According to PBEsol, Ga3NiMg2 in Cmcm, No. 63 has a calculated band gap of 0.00 eV. According to r2SCAN+D3(BJ), In7CdSe8 in Cm, No. 8 (two solute atoms far from each other) has a shortest distance between the two Cd atoms of 4.982 Å.